Calculated properties

compound  space group  theory  calculated bandgap energy [eV]  lab value
TaO(PO4)  #129  PBE0  6.41  -
CsSbSe2  #14  r2SCAN+rVV10  1.54  -
BiZrSbS5  Cm  DFT-HSE06  1.13  -
α-cristobalite SiO2  P41212  DFT-HSE06  7.63  SiO2 (amorphous, fused silica): band gap 9.0 eV (298 K)
LiSCN  #59  r2SCAN+rVV10  3.76  -
BaFe2S4  #44  r2SCAN+rVV10  1.15  -
Li5Tl2Sb  I4/mmm  DFT-r2SCAN  0.00  -
TlTe2  I4/mmm  r2SCAN+rVV10  0.00  -
Na2S4O6·2H2O  C2  DFT-r2SCAN  3.99  -
KTeSe  C2/c  DFT-HSE06  1.18  -
PbTeF6  #43  DFT-HSE06  6.42  -
NbO(PO4)  P4/n  DFT-HSE06  4.97  -